DFT results

When Ag substituting for Cu in CoCuSi4 in R-3m (1 in 4) is calculated with r2SCAN, the ΔE$_{sub}$ is 1.69 eV.
We ran PET-MAD-S 1.6 (machine-learned potential) on Si on the Al site in cubic aluminum phosphide (sublattice concentration 1/16) and found that its ΔE$_{sub}$ is 1.10 eV.
When F substituting for O (4-fold site) in M'-YTaO4 in P2/c (1 in 16) is calculated with WC (remark: doubtful: it includes the strain energy of another functional's geometry), the ΔE$_{sub}$ is 1.62 eV.
We ran PBEsol on In on the Ga site in gallium phosphide (GaP) in R$\bar{3}$m, #166 (sublattice concentration 1/26) and found that its ΔE$_{sub}$ is 0.52 eV.
When Ta on the W site in ordered W$_{0.5}$Mo$_{0.5}$SeTe in P3m1, #156 (1-in-4 doping, with +2.25% equibiaxial strain parallel to (0001)) is calculated with PBE (remark: doubtful: it includes the strain energy of another functional's geometry), the ΔE$_{sub}$ is -0.80 eV.
We ran PBE on Al on the Ge site in lithium metagermanate (Li$_{2}$GeO$_{3}$) in Cmc2$_{1}$, #36 (sublattice concentration 1/6) and found that its ΔE$_{sub}$ is -0.84 eV.
We ran PBEsol on Ge substituting for Si in SiCO4 in C2221 (1 in 4) (remark: doubtful) and found that its ΔE$_{sub}$ is 3.33 eV.
We ran r2SCAN on S on the C site in TiTaCN in R3m, #160 (sublattice concentration 1/7) and found that its ΔE$_{sub}$ is 1.61 eV.
We ran PET-OMAD-S (machine-learned potential) on P substituting for Sb (next to 1 Cd and 3 Sn) in CdSnSb2 in R3m (1 in 14) and found that its ΔE$_{sub}$ is 0.28 eV.
We ran r2SCAN on Ce on the In site (5-fold site) in indium oxide (In$_{2}$O$_{3}$) in R3m, #160 (sublattice concentration 1/14) (remark: doubtful) and found that its ΔE$_{sub}$ is -3.82 eV.
We ran SevenNet-0 (machine-learned potential) on Ta on the W site in ZrWMo$_{2}$Si$_{4}$ in Pmm2, #25 (sublattice concentration 1/4) and found that its ΔE$_{sub}$ is -0.74 eV.
When Cd substituting for Li (3-fold site) in LiCaSn in P-6m2 (1 in 12) is calculated with r2SCAN, the ΔE$_{sub}$ is -0.17 eV.
We ran PBE+D3(BJ) on vanadium on the Ti site in TiSnSe$_{4}$ in P3m1, #156 (sublattice concentration 1/4) and found that its ΔE$_{sub}$ is 1.66 eV.
When Zr on the In site (site 1 of 3) in ordered In$_{0.6}$Ga$_{0.4}$N in Cm, #8 (sublattice concentration 1/9) is calculated with PBEsol, the ΔE$_{sub}$ is -2.79 eV.
When As on the Te site (site 3 of 4) in ordered W$_{0.75}$Mo$_{0.25}$SeTe in Pm, #6 (sublattice concentration 1/8) is calculated with rVV10, the ΔE$_{sub}$ is 0.46 eV.
When P on the Te site in a sheet of hafnium ditelluride (HfTe$_{2}$) (sublattice concentration 1/24) is calculated with MACE-MPA-0 (machine-learned potential), the ΔE$_{sub}$ is 0.33 eV.